Calculated properties

[r2SCAN with HSE06 band edges] trigonal MgGeTeO₆ (space group P-31c), Sb on the Te site (remark: further charges may be stable): full width at half maximum of the emission band at 300 K for electron capture at charge 0 = 0.71 eV